DFT results

| compound | space group | case | method | remark | result |
|---|---|---|---|---|---|
| ordered In0.125Al0.875N | Cm | Li replacing In (Li_In), ordered alloy, chemical potentials referenced to the elemental phases | DFT-HSE06 | not checked against measurements | E_f(q = -2, E_F = E_VBM) 5.56 eV |
| amorphous In-Ga oxide (In:Ga = 1:5) | - | Ga atom (bonded to 4 O at 1.81 to 1.93 Å), defect-free, quenched sample 3 | DFT-r2SCAN | such values missed their lab check; a learned potential made the glass | ⁷¹Ga quadrupolar coupling constant C_Q -23.7 MHz; η_Q 0.40 |
| fluorinated bixbyite Y2O3(111), F areal density 3.1 × 10¹⁴ cm⁻² | - | ligand transfer F* + Al(CH3)3 → CH3* + AlF(CH3)2, which hands CH3 to a top Y atom (originally bonded to 3 O and 3 F), cell area 1.94 nm² | r2SCAN+rVV10 | not checked against measurements | overall reaction energy, separated reactants to separated products 0.88 eV; reaction energy to the adsorbed products, referenced to the separated reactants, excluding desorption -2.03 eV; energy to desorb the gaseous product 2.91 eV |
| reaction Cu(hfac)(cod)* → Cu(cyclo[CCH2CH2CHCHCH2CH2CH])(hfac)* + H* on Al-terminated θ-CuAl2(001) precovered with 3.8 C2H5 per nm² | - | 1.83 nm² cell, cod: 1,5-cyclooctadiene, hfac: hexafluoroacetylacetonate | r2SCAN+rVV10//rev-vdW-DF2 | the same calculation in rev-vdW-DF2 missed its lab check on clean surfaces' barriers; the barrier may be too high, as the path starts above the reactants' lowest state; the surface itself rearranges; the layer rearranges into a higher form than its reference, and a lower one may exist; the clean surface was searched harder than the layer; it binds differently on the clean surface | TS energy shift, covered minus clean surface, gas-referenced 0.58 eV |